Calculated properties

With r²SCAN on HSE06 geometries, we obtain for vanadium (V, which isn't a vacancy) on Si's site next to interstitial C in 4H-SiC (P63mc) (4H polytype, charge 0, spin 1/2, on the quasi-cubic site of Si, about Cs symmetry, nucleus: Si with 4 C at 1.85 to 1.89 Å, 3.33 Å from the atom with the most spin, mean of 2 alike) a spin density integrated over the atom's Voronoi cell of 0.037 electrons. Calculations on an O atom (bonded to 3 In and 1 Ga at 1.98 to 2.32 Å) in amorphous In-Ga-Zn oxide (In:Ga:Zn = 3:2:1) (defect-free, quenched sample 7) with DFT (r2SCAN) (remark: such values missed their lab check; a learned potential made the glass; the sign means little, as η is near 1) yield a ¹⁷O C_Q of -2.52 MHz and a η (EFG) of 0.97. Calculations on a surface Zn atom (bonded to 4 O; 1.4 Å below the adsorbate-free surface's top heavy atom; one of 3 alike) beside intact adsorbed SiMe2(NMe2)2 on hydroxyl-covered wurtzite-type ZnO(0001) bearing 5.6 bridge-bonded OH groups per square nanometer (surface coverage 0.92 nm⁻²) with r²SCAN+rVV10 (remark: the slab has an unscreened polarization field; a bond of the surface opens) yield a length of the shortest zinc–oxygen bond of 1.96 angstrom and a length of the longest zinc–oxygen bond of 2.02 angstrom. Calculations on the gas-phase reaction Al(CH3)I2 → AlI + CH3I with transition-state theory on CCSD(T)//PBE0-D3(BJ) with Lindemann falloff (remark: the same calculation in ωB97M-V missed its lab check on main-group rates) yield a log10(k/s⁻¹) at 300 °C and 100 Pa N2 of -21.7. With DFT (PBEsol), we obtain for randomly distributed Ru_Ta substitutional defects in tantalum metal (Ta) (No. 229) (defect-to-lattice-site ratio 12.0:100) a minimum Ru–Ru nearest-neighbor distance of 2.82 angstrom, a smallest separation between any ruthenium atom and its nearest tantalum neighbour of 2.66 angstrom and a minimum Ta–Ta nearest-neighbor distance of 2.69 angstrom. With r²SCAN+rVV10, we obtain for the (100) surface of Si0.5Ge0.5, reconstructed p(2×2) with buckled dimers and initially bare, after adsorbing 3.3 O per square nanometre (surface unit cell of 1.23 nm²) (remark: a rebuilt layer, which a real surface needn't reach; one random arrangement of the alloy; this method missed its lab check on level shifts) a highest occupied energy level in the top half of the slab with respect to vacuum of -5.45 eV and a lowest unoccupied eigenvalue of the upper half of the slab, aligned to the vacuum level of -4.64 eV. With HSE06 ΔSCF on r²SCAN+rVV10 geometries, we obtain for a surface In atom (bonded to 5 O, and to Cl of the adsorbate; 1.0 Å below the adsorbate-free surface's top heavy atom; one of 2 alike) beside reacted TaCl5 (split into Cl4Ta (on In and O) and Cl (on In)) on adsorbate-free In2O3(111) in the bixbyite structure (surface coverage 0.56 nm⁻²) (remark: its lab check passed, but had no case like this; its calibration, in a metal, may not carry over; other products may be lower) an In 3d5/2 BE (vs. E_vac of the adsorbate-free surface, one-point calibration to experiment) of 449.48 eV. Calculations on H interstitial at the Sb-core 90° Shockley partial dislocation in gallium(III) antimonide (GaSb) (No. 216) (Burgers vector 1/6⟨112⟩, line along ⟨110⟩, glide plane (111), core structure: glide set, with the double-period reconstruction, one defect per 17.3 Å of line) with DFT (r2SCAN) (remark: this method missed its lab check in Si; includes the potential of a charged line, which depends on the cell) yield an Eb to the dislocation (Eb > 0 attractive), EF − E_VBM = 0.07 eV of 0.72 eV and an Eb to the dislocation (Eb > 0 attractive), EF − E_VBM = 0.35 eV of 1.42 eV. Calculations on the reaction Ti(CH3)2Cp2* → Ti(cyclo[CCHCHCHCH])(CH3)2(Cp)* + H* on Si-terminated C54-TiSi2(111) precovered with 5.5 I per nm² (1.82 nm² surface supercell) with rev-vdW-DF2 (remark: this method missed its lab check on clean surfaces' barriers; the surface itself rearranges; the layer rearranges into a higher form than its reference, and a lower one may exist; the clean surface was searched harder than the layer) yield a transition-state energy relative to that on the clean surface, both referenced to the gas phase of 0.52 eV. With hybrid DFT (HSE06), we obtain for H-decorated O vacancy near the interface of amorphous HfO2 on amorphous SiO2 (at a depth of 5.5 Å in amorphous SiO2 from interface 1) (remark: one site in one model; one charge is only metastable; the passivant doesn't stay bonded at the defect; this method missed its lab check) a thermodynamic transition level ε(+2/+1) relative to the valence band maximum of amorphous HfO2 of -0.88 eV. Calculations on the etch step COF2(g) → COF (on 2 Si) + F (on 1 Si) (COF2 breaking its C-F bond) on bare Si(100), with buckled dimers (p(2×2)) (1.18 nm² cell) with HSE06-D3(BJ)//r²SCAN+rVV10 (remark: not checked against measurements; the path starts from an adduct; the saddle covers only a later part of the step) yield an activation barrier relative to the adsorbed state of 0.54 eV and an energy of the transition state relative to the isolated reactants of -0.84 eV. With rev-vdW-DF2, we obtain for SiCl4(a) → SiCl3(a) + Cl(a) on Si-terminated t-WSi2(112) predosed to a coverage of 7.2 N atoms/nm² (1.24 nm² surface supercell) (remark: this method missed its lab check on clean surfaces' barriers; the surface itself rearranges; the barrier may be too high, as the path starts above the reactants' lowest state; the saddle has no imaginary mode on a rigid slab; the layer rearranges into a higher form than its reference, and a lower one may exist) a forward activation barrier from the adsorbed reactant of 1.35 eV and an Ea,rev (from separately adsorbed products) of 2.58 eV. Calculations on pyridine on clean Nb(110) (0.81 intact molecules per nm²) with rev-vdW-DF2 yield a shortest N-Nb bond length between adsorbate and surface of 2.07 angstrom. With r²SCAN with a full core hole, we obtain for an O atom (of a hydroxyl; neighbours Ga at 1.85 Å (which has 4 O), Ga at 2.14 Å (5 O); H at 0.992 Å; 0.99 Å from the defect) at interstitial H (charge +1; as a hydroxyl; nearest metals Ga at 2.3 Å, Ga at 2.6 Å, In at 2.8 Å, In at 3.1 Å and In at 3.1 Å) in amorphous InGaZnO4 quenched at 3 K/ps (broadening of 1 eV, energy axis shifted so the ZnO peak matches experiment) (remark: not checked against measurements; a learned potential made the glass) an O K-edge absorption intensity at the top of peak 1 of 2 (as a cross section) of 1.28 Mb and a σ_abs at O K-edge peak 2 of 2 of 1.21 Mb. With rev-vdW-DF2, we obtain for H interstitial inside the layer of free-standing monolayer 1T-ZrSe2 (remark: depends on the cell's size; the same atoms are lower as another defect; not checked against measurements) a binding energy of the free neutral atom to the sheet (positive if bound) of 1.46 eV. Calculations on an SnS-type monolayer of SnGeS2 (Ge and S above, Sn and S below) (relaxed from a polar start) with DFT (r2SCAN) (remark: not checked against measurements) yield a cation effective charge over the full polar displacement of 4.0 e.